Computed values

r2SCAN+rVV10 gives acetylacetone (enol) adsorbed on a free monolayer of WS2 (0.72 intact molecules per nm²) a net Bader charge on the adsorbate of -0.01 e and a vacuum level shift on adsorption of -0.22 eV.
HSE06-D3(BJ)//r2SCAN+rVV10 predicts that the reaction Mo(NMe2)4 → Mo(NMe2)3* + NMe2* (with further changes of bonds; Mo(NMe2)4 = tetrakis(dimethylamido)molybdenum) on wurtzite CoO(0001) with 5.7 bridging OH per nm² (a model of cobalt's native oxide) (1.40 nm² cell) (remark: r2SCAN+rVV10 missed its lab check on barriers) has a transition-state energy (relative to the separated reactants) of -0.41 eV.
harmonic transition-state theory on optB88-vdW//rev-vdW-DF2 gives Me-amd loss from adsorbed Al(Me-amd)Cl2, giving AlCl2* + Me-amd*, on Al/Rh-terminated RhAl(110) (Me-amd: N,N'-dimethylacetamidinate) (remark: the same calculation in rev-vdW-DF2 missed its lab check on barriers; a lower minimum than the products' lies just after the saddle) a log10 of the backward rate constant in s⁻¹ (300 °C, per site at unit coverages) of 12.6.
DD-r2SCAN predicts that Mg on Zn's site in InGaZnO4 (space group P2/m) (with its cations ordered, in its lowest form at each charge) (remark: not checked against measurements) has a lowest principal value of the elastic dipole (positive if it expands the crystal) (charge 0) of -1.3 eV, a middle principal value of the elastic dipole (positive if it expands the crystal) (charge 0) of -0.4 eV and a highest principal value of the elastic dipole (positive if it expands the crystal) (charge 0) of 0.1 eV.
binary-encounter-Bethe (BEB) theory on Hartree-Fock orbitals with an ωB97M-V threshold gives gaseous MoCl2(PMe3) (name: dichloro(trimethylphosphine)molybdenum) (remark: not checked against measurements; Hartree-Fock's electronic state may differ from DFT's) a peak total electron-impact ionization cross section of 23.3 Å² and an electron energy at the peak of the ionization cross section of 70 eV.
one-shot HSE06 on r2SCAN+rVV10 orbitals and geometries predicts that an unsupported slab model of β-Ga2O3(001) built from 6 cation layers of the C2/m crystal (planes indexed in a 12.2 × 3.0 × 5.8 Å lattice, (2×1) surface mesh, loading of 1 NH3/37 Å² on each face) (remark: this method missed its lab check; sensitive to the arrangement of H; the k-mesh can miss a band edge) has an ionisation energy (from the bulk band edge, mean of both faces) of 7.55 eV.
HSE gives C on O's site next to interstitial F in α-quartz SiO2 (space group P3221) (charge 0, spin 1/2, about C1 symmetry, nucleus: O with 2 Si at 1.61 Å, 2.77 Å from the atom with the most spin) a principal ¹⁷O hyperfine value (smallest in size) of -3.83 MHz, a principal ¹⁷O hyperfine value (middle in size) of -3.97 MHz, a principal ¹⁷O hyperfine value (largest in size) of -12.1 MHz and a core-polarization part of the isotropic ¹⁷O hyperfine coupling of 1.91 MHz.
LC-ωPBE-D3(BJ)/SMD//B3LYP-D4 gives the Si–Si oxidation reaction between the HO2⁻ anion and the Si(SiH3)(OH)2–SiH3 molecular cluster model of silicon in water (3 extra explicit H2O, [etchant] = 1 M, multistep oxidation pathway) (remark: this method missed its lab check) a Gibbs energy of the reactant complex relative to the separated reactants (25 °C) of -13.4 kJ/mol, a Gibbs energy of the first transition state relative to the separated reactants (Si-O forms, 25 °C) of 20.3 kJ/mol, a Gibbs energy of the intermediate relative to the separated reactants (adduct, 25 °C) of 9.7 kJ/mol, a Gibbs energy of the second transition state relative to the separated reactants (Si-O forms, Si-Si breaks, O-O breaks and 3 H transfers, 25 °C) of 32.0 kJ/mol and a Gibbs energy of the product complex relative to the separated reactants (25 °C) of -552.2 kJ/mol.
r2SCAN+rVV10 predicts that a C atom (bonded to 3 H and N; one of 6 alike) of intact adsorbed HfCp(NMe2)3 on pristine rhodium (111) substrate (areal coverage of 1.01 per square nanometer) has a shortest bond length C-H of 1.09 Å, a longest bond length C-H of 1.11 Å, a bond length C-N of 1.46 Å and a height above the adsorbate-free surface's top heavy atom of 2.7 Å.
r2SCAN-D4//ωB97X-D3(BJ) predicts that the gas-phase reaction e + HNO3 → HONO + O⁺ + 2e (parent molecule: nitric acid) has a thermochemical threshold energy at 0 K of 17.18 eV.
r2SCAN + Landauer transport gives the bcc Mo(001)/Mo(001) interface with 3.4 × 10¹⁴ O atoms/cm² between the two sides (layers listed bottom to top, close-packed directions aligned) (remark: this method missed its lab check on sharp joins of pure metals; an idealized interface; it has moments that may be an artifact) a specific resistance of 0.346 fΩ m², a mean electron reflection probability of 30.1 % and a Landauer conductance per area of 0.8694 ×10¹⁵ S/m².
r2SCAN+rVV10 predicts that B substituting for Ga at the 180° domain wall on (10-10) in wurtzite GaN (inversion boundary IDB* with zigzag structure, defect with q = 0, periodic wall area 99 Å² per defect, wall moved without bending) (remark: not checked against measurements) has a barrier for the wall to step through the defect (easier direction) of 3.208 eV, a barrier for the wall to step through the defect (harder direction) of 3.211 eV, a highest overall climb for the wall to pass the defect (easier direction) of 3.614 eV, a highest overall climb for the wall to pass the defect (harder direction) of 3.614 eV and a barrier for the same area of wall without the defect of 3.439 eV.
GGA-PBEsol gives the band of the antisymmetric C-H stretch of CH3 bonded to N (the lower in wavenumber of 2 such; one mode per cell) at the reacting site after the step O-H* + SiMe2(NMe2)2 → O-SiMe2(NMe2)* + HNMe2 on hydroxylated monoclinic HfO2(-111), with 2.3 terminal OH and 2.3 bridging OH per nm² (1.3 nm² cell) (remark: the product may have lower forms) a mean length of the stretching bonds of 1.107 Å.
r2SCAN with HSE06 band edges predicts that the Sr_{C} defect in 4H-carborundum (Wyckoff 2a site with 4 Si neighbours, mean distance 1.89 Å, under the most favourable growth conditions, Δμ_Sr = -0.88 eV and Δμ_C = -0.41 eV relative to the elemental phases) (remark: not converged with the cell's size; not checked against measurements) has a formation energy with Fermi level at valence band top (charge 0) of 13.05 eV, a formation energy with Fermi level at valence band top (charge -1) of 15.68 eV and a formation energy with Fermi level at valence band top (charge -2) of 19.20 eV.
transition-state theory on ωB97M-V//r2SCAN+rVV10 predicts that the etch step (*Si)2(*SiCl)SiCl + HCl(g) → (*Si)2SiCl2 + *SiHCl (HCl breaking the Si-Si dimer bond) on Si(100)-(2×1), with one Cl on each dimer atom (1.18 nm² cell) (remark: r2SCAN+rVV10 missed its lab check on barriers; a lower path may exist) has a log10 of the rate of crossing the barrier in s⁻¹ (from the gas at 1 Torr, per free site, 25 °C) of -26.4, a log10 of the rate of crossing the barrier in s⁻¹ (from the gas at 1 Torr, per free site, 250 °C) of -14.0, a log10 of the rate of crossing the barrier in s⁻¹ (from the gas at 1 Torr, per free site, 600 °C) of -7.2 and a log10 of the rate constant of crossing the barrier in s⁻¹ (from the adsorbed state, 25 °C) of -20.3.
rev-vdW-DF2 predicts that B2 adsorbed on Al-terminated theta-CuAl2(001) (remark: this method missed its lab check) has a formation energy (against BH3(g) and H2(g)) of -0.89 eV.
r2SCAN+rVV10 in VASP predicts that Mo(NMe2)4 adsorbed on Ru(0001), with a quarter layer of O in hcp hollows (2×2) (0.99 intact molecules per nm²) (remark: not checked against measurements; partly dissociated, with a bond stretched by over 18%) has an adsorption energy (negative if bound) of -3.42 eV.
GGA-PBEsol predicts that monoclinic Hf0.5Zr0.5O2, space group P21/c, with Ge substituted on 3.12% of the cation sublattice (no applied stress, one SQS realization with cell contents Zr16Hf15GeO64) (remark: not checked against measurements) has an energy relative to the polar Pca21 phase of -53.1 meV per formula unit.
rev-vdW-DF2 gives Al(Me-amd)I2 adsorbed on Al/Ni-terminated NiAl(110) (Me-amd: N,N'-dimethylacetamidinate) (remark: some starts fell apart, so it may be short-lived) a shortest bond from adsorbate Al to surface Ni of 2.34 Å, a shortest bond from adsorbate Al to surface Al of 2.82 Å, a shortest bond from adsorbate N to surface Al of 2.02 Å, a shortest bond from adsorbate I to surface Al of 3.10 Å, a longest C-N bond length within the adsorbate of 1.48 Å and a C-C bond length within the adsorbate of 1.50 Å.
r2SCAN + T-matrix and Boltzmann transport predicts that Cd on Al's site in α-Al2O3 (space group R-3c) (charge -1, no free-carrier scattering, 1e20 defects/cm³, averaged over directions) (remark: this method missed its lab check on dopants that give free carriers; the defect's scattering is probably a little low; may not be converged in the phonon mesh) has a lattice thermal conductivity at 300 K (with only the defect's force-constant change) of 33.5 W/(m K).
r2SCAN+rVV10 predicts that Pca2₁ ZrO2 with an uncompensated oxygen-vacancy concentration of 3.12% of the O sublattice (unstressed Zr32O62 supercell, single-domain, long axis labelled 1, positive 3 along the polarization relative to the fluorite parent phase) (remark: not checked against measurements) has a piezoelectric constant e33 of -2.02 C/m², a piezoelectric constant e31 of -1.49 C/m², a piezoelectric constant e32 of -1.84 C/m², a piezoelectric constant e15 of -0.23 C/m² and a piezoelectric constant e24 of 0.71 C/m².
r²SCAN predicts that Pd on Si's site in β-Si3N4 (space group P63/m) (net spin 1 μB at charge +1 and 2 μB at charge 0) (remark: the spin is unsure; such energies were too low in their lab check) has a vertical emission energy if radiative (electron capture at charge +1) of 4.37 eV and a vertical photoionization energy (hole release from charge +1) of 0.62 eV.
transition-state theory on r2SCAN+rVV10 gives the reaction O-H* + Ru(tmm)(CO)3 → O-Ru(CO)3(tmm·H)* (Ru(tmm)(CO)3 = tricarbonyl(trimethylenemethane)ruthenium) at a full inhibitor layer of acetylacetone (enol) (bound by Hacac + OH* → C5H7O2* + H2O; 2.0 per nm²) on amorphous TiO2 with 4.1 OH per nm² (1.46 nm² cell, gas at 10 Pa) (remark: not checked against measurements; from a constrained structure, not a true saddle; one patch of a glass that a learned potential made; with estimated vibrations) a Arrhenius activation energy of the reaction from the adsorbed state (250 °C) of 1.45 eV, a log10 of the prefactor of the reaction from the adsorbed state in s⁻¹ (250 °C) of 12.7, a log10 of the rate constant of the reaction from the adsorbed state in s⁻¹ (250 °C) of -1.2, a log10 of the reverse rate constant in s⁻¹ (250 °C) of 4.8 and a log10 of the forward rate per site in s⁻¹, ignoring the reverse reaction (250 °C) of -7.6.
r2SCAN+rVV10//rev-vdW-DF2 gives the reaction SiH4* → SiH3* + H* on Cu(111) (remark: not checked against measurements) a reaction energy (each species adsorbed separately) of -0.52 eV.
HSE predicts that O interstitial in 1:1:2 (In:Ga:Zn) amorphous In-Ga-Zn oxide (Fermi level at the CBM, chemical potential set by ½O2, site forming a peroxide-type O–O dimer in the 0 charge state, one atom with bond lengths of 1.94 Å to Ga and 1.98 and 2.24 Å to Zn, the other 2.09 and 2.22 Å to Zn) (remark: a learned potential made the glass; not checked against measurements, and a related check on crystals missed; one site in one model) has a formation energy (charge 0) of 0.86 eV and a formation energy (charge -2) of -1.36 eV.
optB88-vdW//r2SCAN+rVV10 gives the reaction RuCp2 → C10H9Ru* + H* (by C-H scission, with the H going to the surface's N; RuCp2 = bis(cyclopentadienyl)ruthenium) at a full inhibitor layer of trimethoxy(propyl)silane (bound by Si(nPr)(OMe)3 → SiC5H13O2* + CH3O*; 1.7 per nm²), less one molecule per cell, on clean TiN(100) (lateral cell area: 1.78 nm²) (remark: not checked against measurements) a transition-state energy (relative to the separated reactants) of 0.10 eV, an activation barrier (from the adsorbed state) of 1.13 eV, a shift of the transition-state energy by the inhibitor (inhibited less uninhibited surface, each at its best site) of -0.21 eV and a reaction energy (from the separated reactants to the adsorbed products) of -0.12 eV.
one-shot HSE06 on r2SCAN+rVV10 orbitals and geometries predicts that a free-standing ZrO2 slab (parent phase: polar orthorhombic Pca21, orientation: (101), cation layers: 4) (polarization along c, 1 F⁻ adsorbed on the positive surface and 1 O replaced by F on the negative surface per 37 Å² cell) (remark: not checked against measurements) has a surface energy (mean of both faces, relative to the crystal and free HF and H2O at 0 K) of 0.9 J/m2, an energy relative to the bulk monoclinic (P21/c) phase and free HF and H2O at 0 K of 580.2 meV per cation, an energy of the crystal that it was cut from relative to the bulk monoclinic (P21/c) phase of 62.4 meV per cation, an energy change from the bare film (per pair of charges put on the faces, taking up HF and giving off H2O, negative if favorable) of -3.358 eV and a change in ionisation energy from the bare film (from the bulk band edge, mean of both faces) of 1.17 eV.
r²SCAN gives a Zn atom (bonded to 4 O; 2.30 Å from the defect) at an O vacancy (charge 0; the missing O was bonded to 1 In and 3 Zn; nearest metals In at 1.7 Å, Zn at 1.8 Å, Zn at 1.9 Å, Zn at 2.3 Å and Zn at 3.4 Å) in amorphous InZnO_x (In/Zn = 1/3) (remark: not checked against measurements; a learned potential made the glass; with the core hole its sign may differ) an initial-state Zn 1s binding-energy shift (relative to its element's mean in the defect-free film) of 0.23 eV and an initial-state Zn 1s binding-energy shift (relative to the same atom without the defect) of -0.03 eV.
DLPNO-CCSD(T)/CBS//B3LYP-D4 plus ωB97M-V/SMD solvation gives the aqueous reaction HCl + Zr(OH)3(OHf(OH)3) → HfCl(OH)3 + Zr(OH)4 (undissociated molecules at 1 mol/L in pure water, no explicit solvent) (remark: checked against only a few measurements) a Gibbs energy of reaction at 25 °C of -29.5 kJ/mol.
r²SCAN gives an O atom (bonded to 1 Ga and 3 Zn; 3.03 Å from the defect) at interstitial H (charge -1; as a hydroxyl; nearest metals Zn at 2.4 Å, Zn at 2.4 Å, In at 2.6 Å, Zn at 2.7 Å and Zn at 2.7 Å) in amorphous In-Ga-Zn oxide (In:Ga:Zn = 1:3:6) (remark: not checked against measurements; a learned potential made the glass; metals trap two of the electrons, and in HSE06 such forms are almost never as stable as charge +1; without the cell's charged background, about 0.2 eV higher per unit of positive charge; with the core hole its sign may differ) an initial-state O 1s binding-energy shift (relative to its element's mean in the defect-free film) of 0.04 eV and an initial-state O 1s binding-energy shift (relative to the same atom without the defect) of -0.17 eV.
ωB97X-D3(BJ) gives gaseous CoCp(CO)(N2)⁻ (doublet, anion of: carbonyl(cyclopentadienyl)(dinitrogen)cobalt) (remark: the ion is at best metastable) a shortest Co-C distance (center to ligand) of 1.779 Å, a longest Co-C distance (center to ligand) of 2.322 Å, a Co-N distance (center to ligand) of 1.887 Å, a C-Co-Cp angle of 136 degrees, a C-Co-N angle of 100 degrees and a Cp-Co-N angle of 124 degrees.
ωB97M-V/C-PCM//B3LYP-D4 predicts that the breaking of the silicon-silicon bond in SiH2(OH)-SiH3 (a molecular model of silicon) by the F⁻ ion in water (with 3 extra explicit water molecules and 1 M etchant, via an associative route) (remark: this method missed its lab check; the change with temperature is unreliable) has a log10 of the Eyring rate per bond in s⁻¹ (80 °C, 1 mol/L of etchant) of 5.1.